Computed values

Calculations on the reaction Si-N + HCl → Si-Cl + H-N of one molecule with one Si-N bond in amorphous Si4O5N2 (at one 1.71 Å bond picked as typical, with the attacked Si bonded to 1 O and 3 N, and the leaving N to 3 Si at angles of 113° and 119° to the bond) with transition-state theory on r2SCAN+rVV10 (remark: not checked against measurements; a learned potential made the glass; the highest of 2 saddles; the attacked bond doesn't fully break; no tunnelling or back reaction) yield a log10 of the prefactor in s⁻¹ (including the zero-point term, 900 °C) of 12.8.
Calculations on the reaction Si-O + H2S → Si-SH + H-O of one molecule with one Si-O bond in amorphous SiOCN with 11 at.% H (Si40O40N18C10H14 model) (for one 1.66 Å bond taken as typical, with O (2-fold coordinated by Si, bond angle 120°) displaced from the attacked Si (coordinated to 2 O, 1 N and 1 C)) with transition-state theory on r2SCAN+rVV10 (remark: not checked against measurements; the glass is a bond-switching model; rough, as the saddle's unstable mode wasn't resolved; the attacked bond doesn't fully break; no tunnelling or back reaction) yield a log10 of the prefactor in s⁻¹ (including the zero-point term, 25 °C) of 12.5, a log10 of the rate constant in s⁻¹ (once the molecule is beside the bond, 400 °C) of -6.2, a log10 of the rate per bond in s⁻¹ (in equilibrium with the gas at 1 bar, 400 °C) of -15.0, a log10 of the prefactor in s⁻¹ (including the zero-point term, 400 °C) of 12.4, a log10 of the rate constant in s⁻¹ (once the molecule is beside the bond, 900 °C) of 1.7 and a log10 of the rate per bond in s⁻¹ (in equilibrium with the gas at 1 bar, 900 °C) of -6.6.
Calculations on the reaction Si-C + CH3OH → Si-OCH3 + H-C of one molecule with one Si-C bond in a-SiOC (9 at.% C, H-free, Si42C10O64 supercell) (one low-product-energy Si–C bond of 1.97 Å, attacked Si with 3 O and 1 C neighbours, leaving C with 4 Si neighbours, bond angles of 100°, 110° and 111° to it at the leaving C) with transition-state theory on r2SCAN+rVV10 (remark: not checked against measurements; the glass is a bond-switching model; other bonds change too; the highest of 3 saddles; the H passes by way of another atom; a higher saddle may lie on the way; no tunnelling or back reaction) yield a log10 of the prefactor in s⁻¹ (including the zero-point term, 25 °C) of 13.4, a log10 of the rate constant in s⁻¹ (once the molecule is beside the bond, 400 °C) of 0.6, a log10 of the rate per bond in s⁻¹ (in equilibrium with the gas at 1 bar, 400 °C) of -3.6, a log10 of the prefactor in s⁻¹ (including the zero-point term, 400 °C) of 12.6, a log10 of the rate constant in s⁻¹ (once the molecule is beside the bond, 900 °C) of 5.4 and a log10 of the rate per bond in s⁻¹ (in equilibrium with the gas at 1 bar, 900 °C) of -0.3.
With transition-state theory on r2SCAN+rVV10, we obtain for the reaction Si-H + NH3 → Si-NH2 + H2 of one molecule with one Si-H bond in silicon-rich hydrogenated amorphous silicon nitride (SiN:H) with 13% H (modelled as Si52N56H16) (at one 1.49 Å bond picked for a low product, with the attacked Si bonded to 1 H, 2 N and 1 Si, and the leaving H to 1 Si) (remark: not checked against measurements; the glass is a bond-switching model; no tunnelling or back reaction) a log10 of the prefactor in s⁻¹ (including the zero-point term, 25 °C) of 13.9, a log10 of the rate constant in s⁻¹ (once the molecule is beside the bond, 400 °C) of 3.8, a log10 of the rate per bond in s⁻¹ (in equilibrium with the gas at 1 bar, 400 °C) of -0.1, a log10 of the prefactor in s⁻¹ (including the zero-point term, 400 °C) of 12.8, a log10 of the rate constant in s⁻¹ (once the molecule is beside the bond, 900 °C) of 7.3 and a log10 of the rate per bond in s⁻¹ (in equilibrium with the gas at 1 bar, 900 °C) of 2.3.
With transition-state theory on r2SCAN+rVV10, we obtain for the reaction Si-CH3 + H2S → Si-SH + CH4 of one molecule with one Si-CH3 bond in low-k organosilicate glass (SiCOH) with a 1:1 CH3:Si ratio (Si22C22O33H66 supercell) (single typical bond, r = 1.84 Å, target Si (O 1.63, O 1.63, O 1.63, C 1.84 Å), departing C (3 H, 1 Si, at 111°, 111°, 111° to the bond)) (remark: not checked against measurements; the glass is a bond-switching model; no tunnelling or back reaction) a log10 of the prefactor in s⁻¹ (including the zero-point term, 900 °C) of 11.6.
With transition-state theory on r2SCAN+rVV10, we obtain for the reaction Si-C + H2S → Si-SH + H-C of one molecule with one Si-C bond in hydrogenated amorphous silicon-carbon alloy (a-SiC:H) with 42 at.% H (model composition Si40C44H60) (one 1.89 Å bond taken as a low-product site, its attacked Si bound to 4 C and its leaving C bound to 1 H and 3 Si at 84°, 113° and 116° to the bond) (remark: not checked against measurements; the glass is a bond-switching model; the highest of 2 saddles; rough, as the saddle's unstable mode wasn't resolved; no tunnelling or back reaction) a log10 of the prefactor in s⁻¹ (including the zero-point term, 900 °C) of 12.6.
With transition-state theory on r2SCAN+rVV10, we obtain for the reaction Si-O + HBr → Si-Br + H-O of one molecule with one Si-O bond in fluorinated silicate glass (SiOF) containing 7 at.% F (Si36F8O68 cell) (scission of a representative 1.62 Å bond, with 4 O around the attacked silicon and 2 Si subtending 150° at the leaving oxygen) (remark: not checked against measurements; the glass is a bond-switching model; rough, as the saddle's unstable mode wasn't resolved; no tunnelling or back reaction) a log10 of the prefactor in s⁻¹ (including the zero-point term, 25 °C) of 10.5, a log10 of the rate constant in s⁻¹ (once the molecule is beside the bond, 400 °C) of -1.7, a log10 of the rate per bond in s⁻¹ (in equilibrium with the gas at 1 bar, 400 °C) of -8.0, a log10 of the prefactor in s⁻¹ (including the zero-point term, 400 °C) of 11.2, a log10 of the rate constant in s⁻¹ (once the molecule is beside the bond, 900 °C) of 4.0 and a log10 of the rate per bond in s⁻¹ (in equilibrium with the gas at 1 bar, 900 °C) of -2.4.